Computed values

crystal	space group	method	remark	energy of mixing ΔE_mix (reference states: Li2AgPS4 and Li2AgPSe4, both in space group I-42m) [meV atom⁻¹]
Li2AgPSe2S2	Fmm2	LDA	doubtful: it includes the strain energy of another functional's geometry	5.449